Computed values

Within harmonic transition-state theory on optB88-vdW//rev-vdW-DF2, the elementary step CH3OH* → CH2OH* + H* on CO-covered Ru(0001) with 9.8 preadsorbed CO per nm² (surface cell area 1.02 nm²) (remark: the same calculation in rev-vdW-DF2 missed its lab check on clean surfaces' barriers; any barrier to entering the layer is left out) is found to have a log10 of the reaction probability per collision from the gas (300 °C, if the layer doesn't block it) of -5.6.

Within r2SCAN with a full core hole, an O atom (neighbours Zn at 2.05 Å (which has 4 O), In at 2.15 Å (6 O), In at 2.17 Å (6 O), In at 2.20 Å (3 O); 3.39 Å from the defect) at an O vacancy (charge 0; the missing O was bonded to 1 In and 2 Ga; nearest metals In at 1.5 Å, Ga at 1.7 Å, Ga at 2.8 Å, Zn at 3.2 Å and Zn at 3.3 Å) in a-InGaZnO (In:Ga:Zn = 2:1:1) (remark: such values missed their lab check; a learned potential made the glass) is found to have a shift of the onset of the O K-edge absorption (relative to the same atom without the defect) of -0.01 eV and a shift of the centroid of the O K-edge absorption (relative to the same atom without the defect) of -0.19 eV.

Within DFT-r2SCAN, interstitial Au in amorphous Ta4N (seeded in the largest open-volume sites and relaxed, site-averaged) (remark: this method missed its lab check; a learned potential made the glass; other atoms move most in some hops; some hops don't start from their lowest state; single hops understate the barrier to diffusion) is found to have a barrier of the easiest single hop of 2.31 eV and a solution energy at the easiest hop's saddle (against bulk Au) of 1.87 eV.

Within r2SCAN+rVV10, rutile-type TiO2 with 1 substitutional Dy on the Ti sublattice and 1 interstitial H per 16-formula-unit cell (lowest-energy arrangement identified, zero stress, space group P1, ideal rutile cell setting with a ≤ b) (remark: not checked against measurements; the rutile cell can't hold a distortion that may lower it; undoped rutile TiO2 comes out much too soft; includes local shifts around the defects) is found to have a mean polar displacement of Ti along a of 0.017 Å, a mean polar displacement of Ti along b of 0.019 Å and a mean polar displacement of Ti along c of 0.026 Å.

the aqueous conversion of [La(NO3)(OH)(H2O)6]⁺ (distorted dodecahedral, singlet, ligand bound by 1 O) to [La(NO3)(OH)(H2O)5]⁺ (dodecahedral, singlet, ligand bound by 2 O) (balanced by liquid water; ligand, in any protonation state: nitrate) was studied in LC-ωPBE-D3(BJ)/SMD//B3LYP-D4 with no outer waters (remark: not checked against measurements), where its standard Gibbs energy change at 25 °C equals -17.6 kJ/mol.

the reaction AlH(CH3)2* → Al(CH3)2* + H* on Al-terminated γ-TiAl(110) precovered with 17.5 Al per nm² (surface cell area 1.37 nm²) was studied in RPBE//rev-vdW-DF2, where its energy of the transition state relative to the gas-phase reactant equals -0.31 eV and its energy of the transition state less that on the clean surface, both relative to the gas equals 0.50 eV.

Within DFT-PBEsol, copper at an interstitial site in carbon in Fd-3m (electrically neutral, paramagnetic with 1 unpaired e⁻) (remark: rough, as its electronic state depends on the k-points; the force constants are rough) is found to have a stretching force constant between Cu and C (the nearest C) of 31.2 eV/Å², a stretching force constant between Cu and C (the 2nd nearest C) of 24.7 eV/Å², a stretching force constant between Cu and C (the 3rd nearest C) of 19.9 eV/Å², a stretching force constant between Cu and C (the 4th nearest C) of 18.2 eV/Å², a stretching force constant between Cu and C (the 5th nearest C) of 16.9 eV/Å² and a stretching force constant between Cu and C (the 6th nearest C) of 13.0 eV/Å².

Within PBEsol ΔSCF on r2SCAN+rVV10 geometries, a C atom (in C9H21O3Ti; bonded to H, O and 2 C; C-O 1.43 Å, C-C 1.52 Å) of the adsorbed product of the step O-H* + Ti(OiPr)4 → O-Ti(OiPr)3* + iPrOH on hydroxylated wurtzite ZnO(0001), with 5.6 bridging OH per nm² (coverage 0.92 per nm²) (remark: its lab check passed, but had no case like this; the slab has an unscreened polarization field; the slab's own field lowers the top's lines by roughly 0.2 eV against the substrate's; the product may have lower forms) is found to have a core-level C 1s binding energy (from the vacuum level of the adsorbate-free surface, calibrated to one measured line) of 289.39 eV.